DFT results

* Sc<sub>2</sub>SbS (R3m, #160): r2SCAN states at the Fermi level 0.56 per eV per atom
* Li4Hg3Bi (I4/mmm): r2SCAN colour CIELAB (L*) 89, colour CIELAB (a*) -1, colour CIELAB (b*) 1, colour CIELAB (C*) 1
* GaIn<sub>3</sub>Ba (I4mm, #107): r2SCAN shear modulus 23.8 GPa, Young's modulus 60.3 GPa, Poisson ratio 0.27, density 6.52 g/cm³, hydrostatic bulk modulus 42.9 GPa, universal anisotropy index 0.18
* MgNa<sub>2</sub>GeSe<sub>4</sub> (I-42m, #121): r2SCAN nearest neighbours (Ge–Se) 2.37 Å, nearest neighbours (Mg–Se) 2.61 Å, nearest neighbours (Na–Se) 3.17 Å
* Rh<sub>5</sub>Sr<sub>2</sub>B<sub>4</sub> (Fmmm, #69): r2SCAN electrons per atom (filled shells, Rh 4d) 8.3, band centre from the Fermi level (filled shells, Rh 4d) -3.03 eV, electrons per atom (filled shells, B 2p) 2.4, band centre from the Fermi level (filled shells, B 2p) -3.68 eV
* Bi<sub>2</sub>Au<sub>2</sub>Ba (P4/nmm, #129): r²SCAN+rVV10 electrons per atom (filled shells, Ba 5p) 6.0, band centre from the Fermi level (filled shells, Ba 5p) -14.13 eV, electrons per atom (filled shells, Au 5d) 9.7, band centre from the Fermi level (filled shells, Au 5d) -4.71 eV, electrons per atom (filled shells, Bi 6s) 1.9, band centre from the Fermi level (filled shells, Bi 6s) -11.17 eV
* Mn<sub>4</sub>LaAs<sub>12</sub> (Im-3, #204): r2SCAN states at the Fermi level 0.40 per eV per atom
* Ag<sub>3</sub>PtTi<sub>8</sub> (P4/mmm, #123): r2SCAN volume 16.9 Å³ per atom
* SnZnPdRh (I-4m2, #119): r2SCAN mean Bader basin volume (Rh) 17.5 Å³, mean Bader basin volume (Pd) 16.8 Å³, mean Bader basin volume (Zn) 11.6 Å³, mean Bader basin volume (Sn) 15.8 Å³
* PdRh3Te8 (C2/m): r²SCAN+rVV10 mean Bader basin volume (Pd) 18.2 Å³, mean Bader basin volume (Rh) 17.8 Å³, mean Bader basin volume (Te) 27.3 Å³
* Pt<sub>3</sub>MgSi<sub>2</sub> (C2/m, #12): r2SCAN mean Bader basin volume (Mg) 6.2 Å³, mean Bader basin volume (Pt) 22.7 Å³, mean Bader basin volume (Si) 11.0 Å³
* LaAuBi2 (I4/mmm): r²SCAN+rVV10 absorption of a small sphere in water (400 to 700 nm) 13 μm²/μm³, absorption of a small sphere in water (700 to 1350 nm) 4.1 μm²/μm³